- O vacancy close to the o-HfO2(100)/a-SiO2 heterointerface, 4.5 Å inside o-HfO2 from interface #2, site with 3 Hf neighbours: HISS (remark: one site in one model; a metastable level in HSE06; the same calculation in HSE06 missed its lab check) ε(0/-1) above the valence band of orthorhombic-phase HfO2 6.11 eV, ε(-1/-2) above the valence band of orthorhombic-phase HfO2 6.13 eV